{"compound": "OZn2", "space_group": "P63mc", "method": "DFT (r2SCAN)", "mass density [g cm⁻³]": 5.55, "E_compound − E_competing phases [meV/atom]": 232, "energy of cohesion [eV/atom]": 2.79, "density of states at the Fermi energy [per eV per atom]": 0.03}
{"compound": "MnRh", "space_group": "Pm-3m", "method": "r²SCAN+rVV10", "enthalpy of formation [eV/atom]": -0.42}
{"compound": "Mo5NiP2", "space_group": "C2", "method": "r²SCAN+rVV10", "mass density [g cm⁻³]": 9.02, "E_compound − E_competing phases [meV/atom]": 52, "energy of cohesion [eV/atom]": 5.61, "density of states at the Fermi energy [per eV per atom]": 0.69}
{"compound": "Cu3Li7Na4SnTe9", "space_group": "C2221", "system": "(710)-oriented surface", "method": "DFT (r2SCAN)", "remark": "perhaps lowered by a distortion", "E_surf [J m-2]": 0.34}
{"compound": "Li3Ni2Sc", "space_group": "P4/mmm", "method": "DFT (r2SCAN)", "remark": "the magnetic order is undecided", "magnetic moment [μB/atom]": 0.06}
{"compound": "B22C4Si3", "space_group": "Cm", "method": "DFT (r2SCAN)", "incompressibility [GPa]": 221}
{"compound": "V3C2", "space_group": "Cmcm", "method": "PBEsol+DMFT at 600 K with a fixed double counting", "magnetic-ion share of the DMFT DOS at the gap edge where that share is smaller (0 if gapless or if a wide band sets the gap) [%]": 0.00}
{"compound": "SrPtSe2", "space_group": "C2/m", "method": "DFT (r2SCAN)", "mass density [g cm⁻³]": 6.91, "E_compound − E_competing phases [meV/atom]": 69, "energy of cohesion [eV/atom]": 4.45}